## MgZnO2 (P3m1)
PBEsol results
remark: doubtful: it includes the strain energy of another functional's geometry
ΔE relative to Pmn21: -2.90 meV per atom

## Ca1 F4 Mg1 (Cmcm, orthorhombic)
PBE+D3 results
ΔE relative to Pmn21: 13.60 meV per atom